| compound | symmetry | system | functional | remark | result |
|---|---|---|---|---|---|
| Al5GaAs6 | Cm | uniaxially strained by -1% along [100] | PET-OMAD-S (machine-learned potential) | - | E_strained − E_unstrained 0.682 meV/atom; σ (uniaxial, tension positive) -0.942 GPa |
| CsLi3S2 | P-3m1 | +2% biaxial strain in the (0001) plane, other dimensions held | r2SCAN+SOC | - | theoretical electronic band gap 3.02 eV |
| WSSe | - | 2D form | LAK | doubtful | CBM depth below vacuum 3.47 eV |
| In2B2SbP3 | Fmm2 | - | PET-OMat-S (machine-learned potential) | - | lowest zone-center optical phonon frequency (negative if imaginary) 50.04 cm-1 |